Calculated properties

Q: What does r2SCAN+SOC give for RuPb2 in I4/mcm (at 1.5 GPa)?
A: The V/N is 21.4 Å^3/atom.

Task: estimate the revTPSS result for Sr3InO in Pm-3m (-2% biaxial strain in the (001) plane).
Answer: V/N 27.7 Å^3/atom

Q: What does GGA-PBEsol give for Cs2NaCaF6 in Fm-3m, No. 225 (at 6 GPa)?
A: The V/N is 16.0 Å^3/atom.

Q: What does GGA-PBEsol give for Sn2Zn3O5 in R3m, No. 160?
A: The V/N is 14.0 Å^3/atom.